Calculated properties

[optB88-vdW] Cd2ZnTe3 (P1), Cu substituting for Zn (site 2 of 2), 1 in 4: theoretical widest gap near the Fermi level = 0.544 eV, theoretical gap between filled and empty levels = 0.000 eV
[HSE06] Ta6VC7 (R-3m), W substituting for Ta (site 1 of 3), 5.56% W: density of states within about 0.4 eV of the Fermi level = 0.283 states/eV per atom
[r2SCAN] AlGeP (P3m1, #156), point defect In_Ge (next to 1 Al and 3 Ge), 1 in 8: substitution energy = 1.2 eV
[PBEsol+DMFT] indium copper manganese sulfide (In2CuMnS4) (I-42m, #121): largest lasting moment of a d shell in the paramagnet = 4.118 μB, largest instantaneous moment of a d shell = 4.177 μB
[HSE06] Ag2GeTe3 (Cm, #8), neutral point defect Ag_Ge, 30-atom cell: density of states within about 0.4 eV of the Fermi level = 0.296 states/eV per atom
[rVV10] Mo3S6Se2V (P-6m2, #187), point defect Ta_Mo (site 2 of 2), 1 in 9 (remark: doubtful: the moment doesn't fit the electron count, so bands are partly filled on this k-mesh): density of states within about 0.4 eV of the Fermi level = 0.228 states/eV per atom, spin polarisation near the Fermi level = -2.60 %, net spin moment of the cell = 2.857 μB, largest spin moment on one atom = 0.892 μB
[r2SCAN] cesium sodium manganese hydride (Cs2NaMnH6) (P-3m1, #164), neutral point defect V_Cs, 30-atom cell, from the pure elements: formation energy = 1.4 eV
[vdW-DF-C09] indium gallium phosphide (In2GaP3) (Pmm2, #25), point defect Ge_P (site 4 of 4), 1 in 12 (remark: doubtful: it includes the strain energy of another functional's geometry): substitution energy = 1.3 eV